Computed values

r2SCAN+rVV10 with HSE06 band edges gives SrBi$_2$O$_4$ (100) on a ZnSnAs$_2$ (110) substrate a VBO (SrBi$_2$O$_4$ − ZnSnAs$_2$) of -2.43 eV and a CBO (SrBi$_2$O$_4$ − ZnSnAs$_2$) of 0.46 eV.
r2SCAN+rVV10 with HSE06 band edges gives PbTe (100) on a Ge (100) substrate (remark: this method missed its lab check) a VBO (PbTe − Ge) of -0.89 eV and a CBO (PbTe − Ge) of -1.17 eV. When the interface of Ge with PbTe is measured, the valence band offset is 0.35 eV (Ge's edge is the higher, (100) face, amorphous Ge on PbTe(100), staggered gaps, photoemission).
r2SCAN+rVV10 with HSE06 band edges predicts that AlAs (110) on a Rb$_2$PtS$_2$ (011) substrate has a VBO (AlAs − Rb$_2$PtS$_2$) of -1.03 eV and a CBO (AlAs − Rb$_2$PtS$_2$) of -1.46 eV.
r2SCAN+rVV10 with HSE06 band edges predicts that TiO$_2$ (101) [I4$_1$/amd] on a SrSb$_2$O$_6$ (10$\bar{1}$1) substrate has a VBO (TiO$_2$ − SrSb$_2$O$_6$) of 0.83 eV and a CBO (TiO$_2$ − SrSb$_2$O$_6$) of -0.43 eV.
r2SCAN+rVV10 with HSE06 band edges predicts that TiS$_3$ (001) on a SrF$_2$ (111) substrate has a VBO (TiS$_3$ − SrF$_2$) of 3.42 eV and a CBO (TiS$_3$ − SrF$_2$) of -4.56 eV.
r2SCAN+rVV10 with HSE06 band edges predicts that BaPdS$_2$ (010) on a ScAl$_3$N$_4$ (010) [wurtzite (11-20)] substrate has a VBO (BaPdS$_2$ − ScAl$_3$N$_4$) of 0.91 eV and a CBO (BaPdS$_2$ − ScAl$_3$N$_4$) of -2.93 eV.
r2SCAN+rVV10 predicts that CdSnP$_2$ (100) on a ZnSe (100) substrate, lattice match 2 (remark: not checked against measurements) has a VBO (CdSnP$_2$ − ZnSe) of 0.05 eV and a CBO (CdSnP$_2$ − ZnSe) of -0.89 eV.
r2SCAN+rVV10 with dielectric-dependent hybrid r2SCAN band edges gives AlInAs$_2$ (100) [zincblende (110)] on a ZnSe (110) substrate (remark: not checked against measurements) a VBO (AlInAs$_2$ − ZnSe) of 1.10 eV and a CBO (AlInAs$_2$ − ZnSe) of -0.05 eV.